With optB88-vdW, we obtain for Ca substituting for Lu in LuO2 (space group C2/m) (1 in 8) a net spin moment of the cell of 1 μB and a largest spin moment on one atom of 0.120 μB.
Calculations on a Si-for-Bi substitution in trigonal Na3Bi (space group P-3c1) (substitution level 1/6) with SCAN+rVV10 yield a net spin moment of the cell of 1 μB.
With hybrid DFT (HSE06), we obtain for Al substituting for Sn (next to 3 Si and 1 Sn) in Sn5Ge7Si4 (space group P3m1) (1 in 15) (remark: doubtful) a net spin moment of the cell of 0.500 μB and a largest spin moment on one atom of 0.029 μB.
With DFT (PBEsol), we obtain for a P-for-O substitution (site 1 of 4) in orthorhombic Zr2TiGeO8 (space group Cmm2) (substitution level 1/16) a net spin moment of the cell of 0.999 μB and a largest spin moment on one atom of 0.355 μB.
Calculations on a N-for-O substitution (site 1 of 2) in rhombohedral La3LuO6 (space group R-3) (substitution level 1/24) with r²SCAN+rVV10 yield a net spin moment of the cell of 1 μB and a largest spin moment on one atom of 0.748 μB.
With rVV10, we obtain for a Ba-for-Ti substitution in tetragonal SrTiO3 (space group I4/mcm) (substitution level 1/8) a net spin moment of the cell of 1.996 μB and a largest spin moment on one atom of 0.245 μB.
With BEEF-vdW, we obtain for the neutral Na vacancy (site 1 of 2) in rhombohedral Na2SrSnI6 (space group R3) (cell size N_atoms = 40) a net spin moment of the cell of 0.998 μB and a largest spin moment on one atom of 0.052 μB.
With DFT (r2SCAN), we obtain for the neutral Zn vacancy (site 6 of 6) in rhombohedral HgZn3S4 (space group R3m) (cell size N_atoms = 48) (remark: doubtful: the moment doesn't fit the electron count, so bands are partly filled on this k-mesh) a net spin moment of the cell of 0.777 μB and a largest spin moment on one atom of 0.103 μB.